First-principles data

Vacancies created by randomly removing Zr atoms in Al3Zr (I4/mmm) (Al3Zr-type structure, defects on 48% of Zr positions, 12.0 per 100 lattice sites overall) was studied in PBEsol (remark: a cell changed shape, which a film might not allow), where its typical distance from Zr to the nearest Zr equals 3.90 Å, its typical distance from Zr to the nearest Al equals 2.77 Å and its typical distance from Al to the nearest Al equals 2.75 Å.